Computed values

| Crystal | Symmetry | System | Method | Surface energy γ [J m-2] |
|---|---|---|---|---|
| Fe5Sn | P-3m1 | (01-11) surface plane | r²SCAN | 1.83 |
| Cu3SiSe4 | I-42m | (213) surface plane | r²SCAN | 0.48 |
| Mn17Fe12 | I-43m | (211) surface plane | r²SCAN | 1.92 |
| Lu2Ni2Al | Immm | (112) surface plane, spin polarisation off | r²SCAN | 1.48 |